Q: What does r2SCAN on r2SCAN+rVV10 geometries give for a surface O atom (bonded to Mo of the adsorbate; accepting an H bond from O; 1.4 Å above the adsorbate-free surface's top heavy atom) beside the adsorbed product of the step O-H* + MoF6 → O-MoF5* + HF on HfO2(-111) (monoclinic, hydroxylated, 2.3 terminal OH nm⁻² + 2.3 bridging OH nm⁻²) (adsorbed at an areal density of 0.76/nm²) (remark: the product may have lower forms; less sure, as electrons probably drifted into a level that the hole pulls down)?
A: The final-state partial charge on O from Bader analysis, including the charge of the core hole is -0.49 e.

Q: What does PBEsol ΔSCF on r2SCAN+rVV10 geometries give for a Cl atom (bonded to 3 Ru of the surface; one of 3 alike) of reacted MoOCl4 (split into ClMoO (on Ru) and 3 × Cl (on Ru)) on clean (0001) surface of ruthenium (adsorbed at an areal density of 0.99/nm²) (remark: not checked against measurements; other products may be lower)?
A: The Cl 2p3/2 BE shift (after adding the work function of the surface without adsorbates, reference: Cl attached to Mo in MoOCl4 vapor) is -1.66 eV.

Task: estimate the transition-state theory on r2SCAN+rVV10 result for the reaction CoCp(CO)2 → Co(C5H5)(CO)* + CO (CoCp(CO)2 = dicarbonyl(cyclopentadienyl)cobalt) on methyl-functionalized amorphous SiO2 (model of SiOCH) with 2.8 Si-CH3/nm² and 1.4 OH/nm² (cell footprint 1.45 nm², gas pressure set to 10 Pa) (remark: this method missed its lab check on sticking probabilities; one patch of a glass that a learned potential made; the slab may have a lower form; with estimated vibrations).
Answer: log₁₀ of the Arrhenius prefactor for the surface reaction starting from the adsorbed state, in s⁻¹, at 250 °C 12.9 and log10 k_fwd (k_fwd in s⁻¹, adsorbed reactant) at 250 °C -5.3

Task: estimate the CCSD(T)//ωB97X-D3(BJ) result for gas-phase negative ion formation via e⁻ + InF(NH2)2 → In(NH2)2⁻ + F (remark: not checked against measurements).
Answer: thermochemical onset at 0 K 3.07 eV

Task: estimate the r2SCAN+rVV10 result for Bi_5 cluster adsorbed on Mo(110) (most stable cluster geometry obtained, surface reaction not included) (remark: this method missed its lab check; a larger cell may hold a lower, longer shape).
Answer: cluster binding energy per atom vs. separated adatoms on the surface (positive = bound) -0.12 eV, binding energy of one atom to the rest of the adsorbed cluster, relative to an isolated adatom (positive if bound) -0.07 eV, average binding energy per atom of the supported cluster, free-atom reference (positive = bound) 4.27 eV and splitting energy into 3-atom + 2-atom adsorbed clusters -0.13 eV

Q: What does PBEsol (partly with r2SCAN force constants) + T-matrix and Boltzmann transport give for interstitial P in zinc-blende GeSi (F-43m) (ordered model, charge +1, no free-carrier scattering) (remark: the same calculation in r2SCAN missed its lab check on dopants that give free carriers; from a small supercell, whose images affect the defect strongly; the real, disordered material conducts heat much less well; the force constants are rough)?
A: The concentration of defects at which the phonon thermal conductivity at 300 K falls by 10% is 3.1e+18 per cm³ and the concentration of defects at which the phonon thermal conductivity at 300 K falls by 50% is 7e+19 per cm³.

Task: estimate the RPBE//rev-vdW-DF2 result for AlHI2* dissociation to AlI2* + H* on the IrAl(110) surface exposing both Al and Ir (remark: this method puts whole depositions too far uphill; a bond is so stretched that an adsorbate may be little more than its pieces).
Answer: reaction energy with each species adsorbed separately -0.09 eV

Task: estimate the transition-state theory with Eckart tunneling on ωB97M-V//ωB97X-D3(BJ) result for the gas-phase ligand exchange NbH3Cp2 + SiH3N(CH3)2 → NbH2(N(CH3)2)Cp2 + SiH4 (remark: not checked against measurements).
Answer: common logarithm of the high-pressure limiting rate coefficient in cm³ molecule⁻¹ s⁻¹ at 100 °C -38.6, common logarithm of the high-pressure limiting rate coefficient in cm³ molecule⁻¹ s⁻¹ at 200 °C -33.9, common logarithm of the high-pressure limiting rate coefficient in cm³ molecule⁻¹ s⁻¹ at 300 °C -30.9 and common logarithm of the high-pressure limiting rate coefficient in cm³ molecule⁻¹ s⁻¹ at 400 °C -28.7